Computed values

Formula	Space group	System	Functional	Remark	ZPE-uncorrected E_bind(S_i–vacancy) with attraction taken as positive [eV]	Vacancy trapping energy of interstitial sulfur with zero-point correction (positive when trapping is favorable) [eV]
TaSi2	#180	V_Si–S complex, S next to 5 Ta and 7 Si	r²SCAN	not checked against measurements	6.18	6.19
TaC	#225	V_C–S complex, S next to 6 Ta and 12 C	r²SCAN	not checked against measurements; the small cell strains the interstitial, raising its energy	5.89	5.89